* HfO₂ (hafnium(IV) oxide) [Pca2₁], La–Mg complex (La_{Hf}–Mg_{Hf}), charge 0, spin 1/2, about C1 symmetry, nucleus: O with 2 Hf at 2.11 to 2.17 Å and 1 Mg at 2.46 Å, with the most spin: hybrid DFT (HSE06) (remark: the electron may be partly the host's own) isotropic part of the ¹⁷O hyperfine tensor -45.0 MHz, uniaxial hyperfine constant b of the oxygen-17 nucleus (A∥ = a + 2b) -120 MHz, ¹⁷O quadrupolar coupling constant C_Q -13.6 MHz, quadrupolar asymmetry parameter η_Q 0.14, net unpaired spin inside the atomic Voronoi polyhedron 0.794 electrons, s-orbital spin population in the atom's PAW sphere 0.011 electrons
* corundum (aluminum(III) oxide), Ga–Mg complex (Ga_{Al}–Mg_{Al}), charge +2, spin 3/2, about C1 symmetry, nucleus: O with 3 Al at 1.90 to 2.00 Å, with the most spin: DD-PBE0 on HSE06 geometries isotropic part of the ¹⁷O hyperfine tensor -20.9 MHz, uniaxial hyperfine constant b of the oxygen-17 nucleus (A∥ = a + 2b) -42.4 MHz, ¹⁷O quadrupolar coupling constant C_Q -13.4 MHz, net unpaired spin inside the atomic Voronoi polyhedron 0.843 electrons